Simulation summary

r²SCAN gives an In atom (bonded to 6 O at 2.10 to 2.47 Å) in amorphous indium zinc oxide with an atomic In:Zn ratio of 5:1 (no defects, quench #7) (remark: such values missed their lab check, which had only other elements; a learned potential made the glass) a ¹¹⁵In NQCC (C_Q) of 160 MHz and an asymmetry ηQ of the quadrupole coupling tensor of 0.17.